Pt2SnBi [Pmmn] was studied in PET-OMAD-S (machine-learned potential), where its formation energy equals -0.4 eV/atom.
Within PET-OMat-S (machine-learned potential), Hf$_{2}$Ni$_{2}$SiGe$_{3}$ [No. 6] is found to have a volume of 16 Å³/atom.